formula	system	theory	result
gas-phase transition state for the protolysis RuOF4 + CH3CH(CH3)OH → RuO(CH3CH(CH3)O)F3 + HF	singlet pathway	ωB97X-D3(BJ)	H-F distance (forming bond) 1.19 Å; H-F Mayer bond order (forming bond) 0.44
transition state for the gas-phase protolysis reaction WH(O)F3 + H2 → WH2(O)F2 + HF	singlet pathway	ωB97X-V	H-F distance (forming bond) 1.25 Å; H-F Mayer bond order (forming bond) 0.33
transition state for the gas-phase protolysis reaction Mo(NH2)F5 + NH3 → Mo(NH2)2F4 + HF	singlet pathway	ωB97X-D3(BJ)	H-F distance (forming bond) 1.00 Å; H-F Mayer bond order (forming bond) 0.75
the reactant complex of the gas-phase protolysis WOF4 + CH3C(O)OH → WO(CH3C(O)O)F3 + HF	singlet	ωB97X-D3(BJ)	H-F distance (bond that the reaction forms) 1.72 Å; H-F Mayer bond order (bond that the reaction forms) 0.07
product-side complex in the gas-phase protolytic ligand exchange InHF2 + H2 → InH2F + HF	spin singlet	ωB97X-D3(BJ)	H-F distance (bond that the reaction forms) 1.02 Å; H-F Mayer bond order (bond that the reaction forms) 0.70
intermediate complex in the gas-phase protolytic reaction between PtF6 and CH3SH forming Pt(CH3S)F5 and HF	triplet, whose only reacting bonds are the old Pt-F and the new H-F	ωB97X-D3(BJ)	H-F distance (bond that the reaction forms) 1.00 Å; H-F Mayer bond order (bond that the reaction forms) 0.77
gas-phase transition state for the protolysis WOF4 + HN(CH3)2 → WO(N(CH3)2)F3 + HF	singlet pathway	ωB97X-D3(BJ)	H-F distance (forming bond) 0.96 Å; H-F Mayer bond order (forming bond) 0.86